* WMo3S6Se2 in P3m1, neutral Mo vacancy (site 3 of 3), 36-atom cell, from the pure elements: DFT (PBE) (remark: doubtful: it includes the strain energy of another functional's geometry) defect formation energy 5.44 eV
* TiNb(110) surface in I41/amd, no. 141, 6.8 Å thick: DFT (PBE) (remark: doubtful: it includes the strain energy of another functional's geometry) surface energy per unit area 2.00 J m-2
* NbSiAs(100) surface in P4/nmm, no. 129, 13.9 Å thick: DFT (PBE) theoretical band gap 0.00 eV; vs measured: bulk NbSiAs (PbFCl type, P4/nmm): band gap = 0 eV (a metal, no gap)
* LaCu2Ge2(100) surface in I4/mmm, no. 139, 8.4 Å thick: DFT (PBE) density of states N(E) averaged over approximately E_F ± 0.2 eV 0.510 states/eV per atom